Calculated properties

formula	system	method	remark	mean bond length of Nb [Å]	shortest bond of Nb [Å]	effective coordination number of Nb	largest displacement of Nb from its ideal site [Å]	largest displacement of O from its ideal site [Å]
perovskite BaTiO$_3$ with 4 Ba replaced by Na and 4 Ti by Nb in a supercell of 8 formula units	one quasi-random cell, stress-free, space group Cc	r2SCAN+rVV10	not checked against measurements	1.972	1.858	5.6	0.18	0.06